## KCO2H [Cmcm], (100) surface, 11.7 Å film
HSE06 results
E_vac − E_CBM: 1.6 eV

## Sn2Pb3Se5 [R-3m, rhombohedral], (11-20) slab, 4.3 Å thick film
PBEsol results
E_vac − E_CBM: 3.4 eV

## BiSb3Te6 [P21/m, monoclinic], (010) slab, 6.4 Å thick film
HISS results
E_vac − E_CBM: 4.2 eV

## Sn2ZrHf2S10 [Cm, monoclinic], 2D form, layer count 1
GAM results
E_vac − E_CBM: 5.6 eV

## AlGaSe3 [Cmc21, orthorhombic], 2D form, N = 3 layers
TASK results
E_vac − E_CBM: 3.3 eV

## SnZrS2Se2 [Pmn21, orthorhombic], 2D form, N = 2 layers
rVV10 results
E_vac − E_CBM: 6.2 eV

## Pt3Se4Te2, 2D form
r²SCAN results
remark: doubtful
E_vac − E_CBM: 4.0 eV

## Y2Te3 [Fddd, orthorhombic], (001) slab, 19.3 Å thick film
LDA results
E_vac − E_CBM: 4.4 eV

## ZnSnSSe [P3m1, trigonal], 2D form, layer count 1
LDA results
remark: doubtful
E_vac − E_CBM: 4.2 eV

## BiNa2Cs [P-3m1, trigonal], (10-11) slab, 8.9 Å thick film
LDA results
E_vac − E_CBM: 2.7 eV

## In2Ga2P3As, (11-20) film, about 10 Å thick (on the ordered crystal's own axes)
PBEsol results
E_vac − E_CBM: 3.9 eV

## IrAsTe [P21/c, monoclinic], (100) slab, 12.4 Å thick film
r²SCAN results
E_vac − E_CBM: 4.3 eV

## Au2Rb4O [C2/m, monoclinic], (010) slab, 4.3 Å thick film
vdW-DF-cx results
E_vac − E_CBM: 0.6 eV

## BeNaP [P4/nmm, tetragonal], (101) slab, 13.0 Å thick film
rMGGAC results
E_vac − E_CBM: 3.4 eV

## ZnSe [Pmmn, orthorhombic], (100) slab, 8.0 Å thick film
HSE03 results
E_vac − E_CBM: 3.7 eV
observed: ZnSe (F-43m): electron affinity 3.9 eV

## ordered Ga0.4Al0.6As0.6Sb0.4 [Imm2, orthorhombic], (100) slab, 4.1 Å thick film
PBEsol results
E_vac − E_CBM: 4.0 eV